We ran r²SCAN with HSE06 band edges on Na on Zr's site in monoclinic ZrO2 [P21/c] (in the growth that favours it most, with chemical potentials relative to the elements of -2.26 eV for Na and -9.04 eV for Zr) (remark: an unsure finite-size correction; not checked against measurements) and found that its formation energy with Fermi level at valence band top (charge -3) is 8.92 eV and its formation energy with Fermi level in mid gap is 1.11 eV.
When interstitial F in monoclinic HfO2 [P21/c] (in the growth that favours it most, with chemical potentials relative to the elements of -2.79 eV for F) is calculated with r²SCAN with HSE06 band edges (remark: a lower state may be missing; the guest may have taken a host atom's site; not checked against measurements), the formation energy with Fermi level at valence band top (charge +1) is 0.78 eV.